First-principles data

According to DFT-r2SCAN, Cd$_{3}$ZnS$_{2}$Se$_{2}$ (Cmm2, #35) has a directionally averaged hole effective mass (harmonic mean) of 0.317 m0.
At the DFT-PBE level, tantalum dioxyfluoride (P4$_{2}$/mmc, #131) (at 6 GPa) (remark: doubtful) shows a directionally averaged hole effective mass (harmonic mean) of 2.198 m0.
At the vdW-DF level, InGa3Se3S (P3m1) shows a directionally averaged hole effective mass (harmonic mean) of 0.248 m0.
At the LAK level, Pb$_{3}$SnTi$_{2}$O$_{9}$ (P4mm, #99) (remark: doubtful: it relaxed to a cell whose proportions differ from the given one's by over 8%) shows a directionally averaged hole effective mass (harmonic mean) of 0.707 m0.
According to rev-vdW-DF2, W$_{2}$Mo$_{2}$Se$_{3}$Te$_{5}$ (P3m1, #156) (uniaxial strain ε = -1% along [0001]) (remark: doubtful) has a directionally averaged hole effective mass (harmonic mean) of 0.726 m0.
According to TPSS, cubic BTO (uniaxial strain ε = -1.2% along [110]) (remark: doubtful) has a directionally averaged hole effective mass (harmonic mean) of 1.150 m0.
According to DFT-PBE, a sheet of Hf4SeS7 has a directionally averaged hole effective mass (harmonic mean) of 0.242 m0.
According to PBEsol+D3(BJ), Al$_{2}$SeS (P$\bar{6}$m2, #187) (+3% (0001) biaxial strain) has a directionally averaged hole effective mass (harmonic mean) of 0.399 m0, an E$_{strained}$ − E$_{unstrained}$ of 14.43 meV atom⁻¹ and a ⟨σ$_{∥}$⟩ (tension positive) of 3.470 GPa.
At the DFT (LDA) level, CaPbPt$_{3}$O$_{8}$ (R3m, #160) (remark: doubtful: the gap is so narrow that the bands may be inverted) shows a directionally averaged hole effective mass (harmonic mean) of 1.369 m0.
At the DFT-PBEsol level, rhombohedral KNbO3 (R3m) (remark: doubtful) shows a directionally averaged hole effective mass (harmonic mean) of 1.357 m0.
At the DFT-PBEsol level, ferroelectric orthorhombic hafnia (uniaxial strain ε = +1% along [100]) shows a directionally averaged hole effective mass (harmonic mean) of 1.979 m0, an E$_{strained}$ − E$_{unstrained}$ of 1.033 meV atom⁻¹ and a stress along the uniaxial loading direction (positive for tension) of 3.276 GPa.
According to DFT-r2SCAN, BaSrTi2O6 (Pm) (+1.2% biaxial strain in the (001) plane) (remark: doubtful) has a directionally averaged hole effective mass (harmonic mean) of 1.248 m0.